r²SCAN+U+rVV10 run on Bi3Mn4O12(NO3) [P312] finished: average QTAIM atomic volume of Bi = 18.8 Å^3, average QTAIM atomic volume of Mn = 6.5 Å^3, average QTAIM atomic volume of N = 5.5 Å^3, average QTAIM atomic volume of O = 12.7 Å^3
r2SCAN meta-GGA run on TiNb4S8 [P63/mmc] finished: average QTAIM atomic volume of Ti = 9.3 Å^3, average QTAIM atomic volume of Nb = 13.2 Å^3, average QTAIM atomic volume of S = 22.0 Å^3
r2SCAN meta-GGA run on Mn2CrGa [P4/mmm] finished: average QTAIM atomic volume of Mn = 13.8 Å^3, average QTAIM atomic volume of Cr = 13.5 Å^3, average QTAIM atomic volume of Ga = 17.0 Å^3
r²SCAN+rVV10 run on NaAcSe2 [R-3m] finished: average QTAIM atomic volume of Na = 10.2 Å^3, average QTAIM atomic volume of Ac = 25.7 Å^3, average QTAIM atomic volume of Se = 42.1 Å^3
r2SCAN meta-GGA run on Ru2Rh [Cmcm] finished: average QTAIM atomic volume of Ru = 13.4 Å^3, average QTAIM atomic volume of Rh = 13.9 Å^3
r2SCAN meta-GGA run on CuAg2Zn6 [Cmmm] finished: average QTAIM atomic volume of Cu = 14.0 Å^3, average QTAIM atomic volume of Ag = 18.0 Å^3, average QTAIM atomic volume of Zn = 14.1 Å^3
r2SCAN meta-GGA run on NaSr2NpO6 [P2_1/c] finished: average QTAIM atomic volume of Na = 8.0 Å^3, average QTAIM atomic volume of Sr = 17.1 Å^3, average QTAIM atomic volume of Np = 12.9 Å^3, average QTAIM atomic volume of O = 15.6 Å^3
r2SCAN meta-GGA run on Fe2Co5 [P-1] finished: average QTAIM atomic volume of Fe = 10.9 Å^3, average QTAIM atomic volume of Co = 11.3 Å^3
r2SCAN meta-GGA run on La2MnPt4Sb3 [P-4m2] finished: average QTAIM atomic volume of La = 22.6 Å^3, average QTAIM atomic volume of Mn = 13.7 Å^3, average QTAIM atomic volume of Pt = 24.6 Å^3, average QTAIM atomic volume of Sb = 21.3 Å^3
r²SCAN+rVV10 run on NaLiSnBr4 [Imma] finished: average QTAIM atomic volume of Na = 9.4 Å^3, average QTAIM atomic volume of Li = 4.1 Å^3, average QTAIM atomic volume of Sn = 23.3 Å^3, average QTAIM atomic volume of Br = 41.9 Å^3
r2SCAN meta-GGA run on CaAg2SbS4 [I-4m2] finished: average QTAIM atomic volume of Ag = 18.8 Å^3, average QTAIM atomic volume of Ca = 12.5 Å^3, average QTAIM atomic volume of Sb = 19.0 Å^3, average QTAIM atomic volume of S = 24.7 Å^3
r2SCAN meta-GGA run on U6Co [I4/mcm] finished: average QTAIM atomic volume of U = 20.2 Å^3, average QTAIM atomic volume of Co = 13.5 Å^3
r2SCAN meta-GGA run on Ni10GeB3 [Fm-3m] finished: average QTAIM atomic volume of Ni = 10.3 Å^3, average QTAIM atomic volume of Ge = 13.2 Å^3, average QTAIM atomic volume of B = 7.2 Å^3
r2SCAN meta-GGA run on BaSn [Cmcm] finished: average QTAIM atomic volume of Ba = 32.9 Å^3, average QTAIM atomic volume of Sn = 47.0 Å^3
r2SCAN meta-GGA run on Pd4AgS [C2/c] finished: average QTAIM atomic volume of Pd = 16.5 Å^3, average QTAIM atomic volume of Ag = 16.6 Å^3, average QTAIM atomic volume of S = 13.4 Å^3
r2SCAN meta-GGA run on YRhCu4 [F-43m] finished: average QTAIM atomic volume of Y = 13.4 Å^3, average QTAIM atomic volume of Rh = 19.8 Å^3, average QTAIM atomic volume of Cu = 12.9 Å^3
r2SCAN meta-GGA run on Y2Au4In3 [P-3m1] finished: average QTAIM atomic volume of Y = 15.0 Å^3, average QTAIM atomic volume of Au = 25.4 Å^3, average QTAIM atomic volume of In = 21.1 Å^3
r²SCAN+rVV10 run on Y3ZnTe2 [Immm] finished: average QTAIM atomic volume of Y = 17.6 Å^3, average QTAIM atomic volume of Zn = 34.7 Å^3, average QTAIM atomic volume of Te = 39.5 Å^3
r²SCAN+rVV10 run on CsAcMgTe3 [P2_1/m] finished: average QTAIM atomic volume of Cs = 40.9 Å^3, average QTAIM atomic volume of Mg = 7.4 Å^3, average QTAIM atomic volume of Ac = 27.6 Å^3, average QTAIM atomic volume of Te = 57.2 Å^3
r2SCAN meta-GGA run on BaPtIn [C2/m] finished: average QTAIM atomic volume of Ba = 28.5 Å^3, average QTAIM atomic volume of Pt = 28.7 Å^3, average QTAIM atomic volume of In = 30.6 Å^3
r2SCAN meta-GGA run on Tl3Sc3HfS8 [R-3m] finished: average QTAIM atomic volume of Tl = 29.4 Å^3, average QTAIM atomic volume of Sc = 10.1 Å^3, average QTAIM atomic volume of Hf = 12.3 Å^3, average QTAIM atomic volume of S = 28.6 Å^3
r2SCAN meta-GGA run on Ba2LaAsO6 [Fm-3m] finished: average QTAIM atomic volume of Ba = 22.9 Å^3, average QTAIM atomic volume of La = 17.0 Å^3, average QTAIM atomic volume of As = 6.0 Å^3, average QTAIM atomic volume of O = 13.3 Å^3
r2SCAN meta-GGA run on Mn3Pt4Au [Pmmm] finished: average QTAIM atomic volume of Mn = 10.3 Å^3, average QTAIM atomic volume of Pt = 18.4 Å^3, average QTAIM atomic volume of Au = 16.8 Å^3
r2SCAN meta-GGA run on ZrZnSb2 [Amm2] finished: average QTAIM atomic volume of Zr = 15.6 Å^3, average QTAIM atomic volume of Zn = 16.0 Å^3, average QTAIM atomic volume of Sb = 29.2 Å^3